First-principles data

m-Hf0.5Zr0.5O2 (010) slab in vacuum (P21/c, 2 cation layers), alternating Hf and Zr planes, bare surfaces
functional: one-shot HSE06 on r²SCAN+rVV10 orbitals and geometries
remark: not checked against measurements; it may have no barrier to the lower form; only metastable
surface energy γ (mean of both faces): 2.06 J m-2
E − E(bulk monoclinic P21/c): 1703.4 meV per cation

amorphous mixed oxide of indium, gallium and zinc in the atomic proportions 5:1:6, Zn atom (bonded to 4 O at 1.99 to 2.05 Å), pristine structure from quench run 4
functional: r²SCAN with semicore states
remark: such values missed their lab check; a learned potential made the glass
⁶⁷Zn quadrupolar coupling constant C_Q: 16.3 MHz

rutile-type TiO2 with 2 substitutional Al on the Ti sublattice and 1 vacancy on the O sublattice per 16-formula-unit cell, lowest arrangement found, (001) film at -1% biaxial strain, space group Fmm2
functional: r²SCAN+rVV10
remark: not checked against measurements; the rutile cell can't hold a distortion that may lower it
normalised weight w_O at the valence band edge: 0.98
Ti weight at the conduction band minimum (CBM): 0.95

3C-SiC, Co_Si, charge state +1, free-carrier scattering neglected
functional: PBEsol (partly with r²SCAN force constants) + T-matrix and Boltzmann transport
remark: the same calculation in r2SCAN missed its lab check on dopants that give free carriers; the defect's scattering is probably a little low; may not be converged in the phonon mesh; from a small supercell, whose images affect the defect strongly
defect concentration for a 10% reduction in lattice thermal conductivity at room temperature: 6e+18 cm⁻³
defect concentration for a 50% reduction in lattice thermal conductivity at room temperature: 1.1e+20 cm⁻³

amorphous mixed oxide of indium, gallium and zinc in the atomic proportions 3:1:2, O atom (bonded to 1 In and 3 Zn at 1.96 to 2.14 Å), pristine structure from quench run 4
functional: LAK on r²SCAN geometries
remark: such values missed their lab check; a learned potential made the glass
¹⁷O quadrupole coupling constant (C_Q): 3.18 MHz

cyclo[CH(SiCl3)CHCHCHCH] adsorbed on Ru/Si-terminated CsCl-type RuSi(110)
functional: detailed balance with unit sticking on r²SCAN+rVV10//rev-vdW-DF2
remark: the same calculation in rev-vdW-DF2 missed its lab check on binding energies
log₁₀ of the desorption rate coefficient in s⁻¹ at 200 °C: 3.3
log₁₀ of the desorption rate coefficient in s⁻¹ at 300 °C: 6.0
log₁₀ of the desorption rate coefficient in s⁻¹ at 400 °C: 7.9

reactant complex of the gas-phase oxygen transfer Ir(acac) + N2O → IrO(acac) + N2, singlet; acac: acetylacetonate
functional: ωB97X-D3(BJ)
entropy relative to the separated reactants at 298 K and 1 bar: -150.1 J/(mol K)
r(Ir-N) for the shorter additional inter-reactant bond: 1.94 angstrom
MBO(Ir–N) for the shorter additional inter-reactant bond: 0.75
Ir–N bond length for the longer additional bond between the two reactants: 3.05 angstrom
Mayer bond order of the longer additional Ir-N bond between the two reactants: 0.15
q_Hirshfeld (first reactant fragment): -0.03 e

Ge-H bond breaking on germanium with H2O as the attacking species (GeH(GeH3)2-H cluster, aq.), 1 further explicit water, in pure water, direct path with no adduct
functional: ωB97M-V/SMD//B3LYP-D4
remark: this method missed its lab check; ωB97M-V's barriers for Ge and SiGe are far above those from measured etch rates
gas-phase electronic energy term in the Gibbs free energy barrier ΔG‡ at 25 °C: 183.7 kJ mol⁻¹
continuum solvation contribution to the Gibbs energy of activation at 25 °C: -6.4 kJ mol⁻¹
ΔZPVE term in ΔG‡ (25 °C): -3.2 kJ mol⁻¹
thermal enthalpy term ΔH‡_therm of the Gibbs energy of activation at 25 °C: -2.1 kJ mol⁻¹
−TΔS contribution to ΔG‡ at 25 °C: 39.8 kJ mol⁻¹

wurtzite AlN with Ga on 4.17% of the cation sites and La on 4.17% of the cation sites, stress-free, one quasi-random Al44Ga2La2N48 cell, single domain
functional: HSE06
remark: not checked against measurements
C11: 364 GPa
C12: 138 GPa
C13: 110 GPa
C33: 359 GPa
C44: 107 GPa

zinc-blende CdS (F-43m), interstitial Ru
functional: HSE06
remark: a lower state may be missing; a further charge may be stable; this method missed its lab check
q_min (lowest stable charge state): 0.00 e

the reaction CH3CH(CH3)O* → CH3C(CH3)O* + H* on Ni(111)
functional: harmonic transition-state theory on r²SCAN+rVV10//rev-vdW-DF2
remark: the same calculation in rev-vdW-DF2 missed its lab check on barriers
decadic logarithm of the forward rate coefficient in s⁻¹ at 200 °C: 4.6
decadic logarithm of the forward rate coefficient in s⁻¹ at 300 °C: 6.1
decadic logarithm of the forward rate coefficient in s⁻¹ at 400 °C: 7.2
lg(k_rev/s⁻¹) at 300 °C, site-normalised, unit coverages: 8.4

0.25 ML O(fcc)/Ir(111)-(2×2), surface Ir atom (bonded to O and 9 Ir, and to Ge of the adsorbate; 1.2 Å below the adsorbate-free surface's top heavy atom; one of 3 alike) beside reacted GeCl4 (split into ClGe (on Ir) and 3 × Cl (on Ir)), adsorbate coverage of 0.98 per nm²
functional: r²SCAN ΔSCF on r²SCAN+rVV10 geometries
remark: its lab check passed, but had no case like this; other products may be lower
Ir 4f7/2 core-electron binding energy (CEBE) from EF on a scale anchored to one measured line: 60.69 eV
binding energy offset of the iridium 4f7/2 photoemission peak from the substrate's own peak: -0.12 eV
initial-state contribution to the Ir 4f7/2 core-level shift relative to the substrate peak: -0.25 eV
core-hole screening contribution to the Ir 4f7/2 BE shift relative to the substrate signal: 0.13 eV

two-atom system of uncharged Ni and Te in free space, lowest state found, E(AB) − E(A) − E(B)
functional: scalar-relativistic ωB97M-V
remark: not checked against measurements
interatomic potential energy U(r) at r = 1.3 Å: 38.39 eV
interatomic potential energy U(r) at r = 1.4 Å: 23.43 eV
interatomic potential energy U(r) at r = 1.5 Å: 13.82 eV
interatomic potential energy U(r) at r = 1.6 Å: 7.598 eV
interatomic potential energy U(r) at r = 1.8 Å: 1.015 eV
interatomic potential energy U(r) at r = 2 Å: -1.492 eV

an intermediate of the gas-phase ligand exchange CuCl + AlH(CH3)2 → CuH + Al(CH3)2Cl, singlet, with both the old and the new bonds
functional: ωB97X-D3(BJ)
interatomic distance R(Cu-Cl) for the bond cleaved during the reaction: 2.24 angstrom
Cu-Cl Mayer bond order (bond broken by the reaction): 0.55
interatomic distance R(Al-H) for the bond cleaved during the reaction: 1.86 angstrom
Al-H Mayer bond order (bond broken by the reaction): 0.43
r(Cu–H) for the bond made in the reaction: 1.60 angstrom
MBO of the Cu–H bond that forms in the reaction: 0.56

amorphous form of InGaZnO4, O atom (bonded to 2 In and 1 Ga at 1.85 to 2.24 Å), pristine structure from quench run 2
functional: r2SCAN
remark: such values missed their lab check; a learned potential made the glass
¹⁷O quadrupole coupling constant (C_Q): 5.28 MHz
asymmetry parameter η of the electric field gradient tensor: 0.68

gaseous HfEtCl2⁺, singlet, rearranged, cation of: dichloro(ethyl)hafnium
functional: ωB97X-D3(BJ)
Hirshfeld charge on Hf: 0.97 e
q_Hirshfeld per Cl atom: -0.07 e

bare, unpassivated (110) RuAl, C atom (bonded to 3 H and N; one of 6 alike) of intact adsorbed HfCp(NMe2)3, adsorbate coverage of 1.00 per nm²
functional: PBEsol ΔSCF on r²SCAN+rVV10 geometries
remark: not checked against measurements; partly dissociated, with a bond stretched by over 18%; at best metastable, as a reacted form is lower
work-function-corrected C 1s BE shift (adsorbate-free surface Φ added) relative to C coordinated to 3 H and one N in tris(dimethylamino)cyclopentadienylhafnium vapor: -0.50 eV

N_O in a-Ga2O3, at an O site with original Ga–O bond lengths of 1.83, 1.91 and 1.92 Å, EF at the CBM, referenced to ½N2 and ½O2
functional: r2SCAN
remark: a learned potential made the glass; not checked against measurements, and a related check on crystals missed; one site in one model
energy required to form the defect in charge state +1: 6.36 eV
energy required to form the defect in charge state -1: 3.37 eV

V_O containing one H in amorphous In_1Ga_1Zn_2O_x, 0 charge state, H coordinated to two Zn (1.61, 2.21 Å) and one In (2.34 Å), nearest O 2.34 Å from H
functional: r2SCAN
remark: a learned potential made the glass
net Bader charge of H: -0.44 e

methylated amorphous SiO2 (a model of SiOCH), with 2.8 Si-CH3 and 1.4 OH per nm², reaction [C4H9O3P]H* + Ru(EtCp)2 → [C4H9O3P]Ru(EtCp)* + EtCpH (Ru(EtCp)2 = bis(ethylcyclopentadienyl)ruthenium) at a full inhibitor layer of butylphosphonic acid (bound by BuPO3H2 + OH* → PC4H10O3* + H2O; 0.7 per nm²), 1.45 nm² cell, gas at 10 Pa
functional: transition-state theory on HSE06-D3(BJ)//r²SCAN+rVV10
remark: not checked against measurements; one patch of a glass that a learned potential made; the slab may have a lower form; with estimated vibrations
activation energy for reaction out of the adsorbed state from the Arrhenius equation at 250 °C: 2.12 eV
lg(k/s⁻¹) for the reaction starting from the adsorbed state, 250 °C: -7.3
base-10 logarithm of the reverse rate coefficient in s⁻¹ at 250 °C: 5.5
kB T² d ln k_des/dT for the gaseous product at 250 °C: 1.15 eV
decadic logarithm of the rate constant for release of the gaseous product from the surface in s⁻¹ at 250 °C: 8.1
log10 of the reactive sticking probability at 250 °C: -16.9

Langmuir–Hinshelwood reaction between HfI2* and H* giving HfI* and HI* on Si-terminated HfSi(210) (axis convention b < c < a)
functional: optB88-vdW//rev-vdW-DF2
remark: this method puts whole depositions too far uphill
ΔE_rxn (species adsorbed separately): 2.33 eV

cyclo[CH(SiCl3)CHCHCHCH](ads) → Cp(ads) + SiCl3(ads) on the Si-terminated (111) surface of C54-TiSi2
functional: rev-vdW-DF2
remark: a lower path, on which other bonds change too, may exist
transition-state Si–C bond length for the bond being broken: 2.25 angstrom
magnitude of the imaginary frequency at the transition state in the rigid-slab approximation: 85 cm^-1
Q_ads^TS (Bader, net): -1.14 e
ZPE correction to Ea,fwd: -0.07 eV

the reaction SiOCH(CH2N(CH3)2)(CH3)* → dmap* + Si* on Cu(111), dmap: 1-dimethylamino-2-propoxide
functional: r²SCAN+rVV10//rev-vdW-DF2
remark: not checked against measurements
ΔE_rxn (species adsorbed separately): 0.60 eV

low-k organosilicate glass (SiCOH) with a 2:3 CH3:Si ratio (Si27C18O45H54 supercell), one Kr atom, at the bottleneck of one simulation cell, centered 2.53 Å from the nearest atom of the unperturbed glass, shortest guest–host contact Kr···H 2.77 Å
functional: PBE0-D3(BJ) on r²SCAN+rVV10 geometries
remark: not checked against measurements; the glass is a bond-switching model
permeation energy barrier ΔE_perm (top of the easiest pathway through the glass, with the free gas as zero): 0.22 eV
overall diffusion barrier along the optimal minimum-energy path (MEP) through the glass, referenced to the lowest-energy site: 0.47 eV